Q: What does r2SCAN give for Ti$_4$GeSb$_2$ (space group I4/mcm, tetragonal)?
A: The elastic constant C$_{11}$ is 173 GPa, the elastic constant C$_{12}$ is 46.3 GPa, the elastic constant C$_{13}$ is 45.3 GPa, the elastic constant C$_{33}$ is 195 GPa, the elastic constant C$_{44}$ is 51.2 GPa and the elastic constant C$_{66}$ is 47.3 GPa.

Task: estimate the r2SCAN result for Sc$_2$ZnAl$_3$ (space group Fmmm, orthorhombic).
Answer: elastic constant C$_{11}$ 133 GPa, elastic constant C$_{12}$ 46.8 GPa, elastic constant C$_{13}$ 46.4 GPa, elastic constant C$_{22}$ 201 GPa, elastic constant C$_{23}$ 46.3 GPa and elastic constant C$_{33}$ 202 GPa

Q: What does r2SCAN+U give for NiMn$_2$Ti$_3$(PO$_4$)$_6$ (space group R3, rhombohedral)?
A: The elastic constant C$_{11}$ is 225 GPa, the elastic constant C$_{12}$ is 94.2 GPa, the elastic constant C$_{13}$ is 86.2 GPa, the elastic constant C$_{33}$ is 204 GPa, the elastic constant C$_{44}$ is 53.6 GPa and the elastic constant C$_{14}$ is -3.0 GPa.

Task: estimate the r2SCAN result for InAsF$_6$ (space group R$\bar{3}$, rhombohedral).
Answer: elastic constant C$_{15}$ -0.5 GPa

Q: What does r2SCAN give for B31 MnP?
A: The elastic constant C$_{44}$ is 113 GPa, the elastic constant C$_{55}$ is 138 GPa and the elastic constant C$_{66}$ is 138 GPa.

Task: estimate the r2SCAN result for Sc$_4$Ru$_2$CuSn (space group R$\bar{3}$m, rhombohedral).
Answer: elastic constant C$_{11}$ 183 GPa, elastic constant C$_{12}$ 96.5 GPa, elastic constant C$_{13}$ 84.2 GPa, elastic constant C$_{33}$ 186 GPa, elastic constant C$_{44}$ 32.7 GPa and elastic constant C$_{14}$ -13.0 GPa

Task: estimate the r2SCAN result for Cu$_3$Sn (space group Cmcm, orthorhombic).
Answer: elastic constant C$_{11}$ 185 GPa, elastic constant C$_{12}$ 90.1 GPa, elastic constant C$_{13}$ 97.0 GPa, elastic constant C$_{22}$ 158 GPa, elastic constant C$_{23}$ 104 GPa and elastic constant C$_{33}$ 208 GPa

Task: estimate the r2SCAN result for Ba$_2$InGa (space group Amm2, orthorhombic) (remark: elastically unstable).
Answer: elastic constant C$_{11}$ 55.9 GPa, elastic constant C$_{12}$ 9.6 GPa, elastic constant C$_{13}$ 7.1 GPa, elastic constant C$_{22}$ 45.7 GPa, elastic constant C$_{23}$ 19.0 GPa and elastic constant C$_{33}$ 14.5 GPa

Q: What does r2SCAN give for MgPt4CuAl2 (space group R-3m) (remark: elastically unstable)?
A: The elastic constant C$_{11}$ is 268 GPa, the elastic constant C$_{12}$ is 177 GPa, the elastic constant C$_{13}$ is 126 GPa, the elastic constant C$_{33}$ is 307 GPa, the elastic constant C$_{44}$ is -3.6 GPa and the elastic constant C$_{14}$ is -69.0 GPa.

Q: What does r2SCAN+rVV10 give for RbGd$_2$CuSe$_4$ (space group Cmcm, orthorhombic)?
A: The elastic constant C$_{44}$ is 20.5 GPa, the elastic constant C$_{55}$ is 27.1 GPa and the elastic constant C$_{66}$ is 41.1 GPa.

Task: estimate the r2SCAN result for half-Heusler HfRhBi.
Answer: elastic constant C$_{11}$ 216 GPa, elastic constant C$_{12}$ 100 GPa and elastic constant C$_{44}$ 56.3 GPa

Task: estimate the r2SCAN result for Mg(ClO$_4$)$_2$ (space group P2$_1$/c, monoclinic).
Answer: elastic constant C$_{44}$ 30.2 GPa, elastic constant C$_{55}$ 18.8 GPa, elastic constant C$_{66}$ 28.0 GPa, elastic constant C$_{15}$ 4.0 GPa, elastic constant C$_{25}$ 8.8 GPa and elastic constant C$_{35}$ -2.9 GPa

Task: estimate the r2SCAN result for La$_2$Rh$_4$GaP$_3$ (space group P$\bar{4}$m2, tetragonal).
Answer: elastic constant C$_{11}$ 208 GPa, elastic constant C$_{12}$ 124 GPa, elastic constant C$_{13}$ 132 GPa, elastic constant C$_{33}$ 227 GPa, elastic constant C$_{44}$ 77.9 GPa and elastic constant C$_{66}$ 41.6 GPa

Q: What does r2SCAN+U give for Ag$_2$NiRhO$_4$ (space group P2/m, monoclinic)?
A: The elastic constant C$_{44}$ is 13.5 GPa, the elastic constant C$_{55}$ is 13.9 GPa, the elastic constant C$_{66}$ is 58.1 GPa, the elastic constant C$_{15}$ is 2.1 GPa, the elastic constant C$_{25}$ is -1.4 GPa and the elastic constant C$_{35}$ is -1.9 GPa.

Q: What does r2SCAN give for orthorhombic Cu$_3$ErBa$_2$O$_7$ (space group Pmmm)?
A: The elastic constant C$_{11}$ is 245 GPa, the elastic constant C$_{12}$ is 130 GPa, the elastic constant C$_{13}$ is 68.8 GPa, the elastic constant C$_{22}$ is 276 GPa, the elastic constant C$_{23}$ is 65.6 GPa and the elastic constant C$_{33}$ is 159 GPa.

Task: estimate the r2SCAN+U result for Fe(TeO$_3$)F (space group P2$_1$/c, monoclinic).
Answer: elastic constant C$_{44}$ 45.1 GPa, elastic constant C$_{55}$ 47.9 GPa, elastic constant C$_{66}$ 31.7 GPa, elastic constant C$_{15}$ -2.2 GPa, elastic constant C$_{25}$ 6.3 GPa and elastic constant C$_{35}$ -2.0 GPa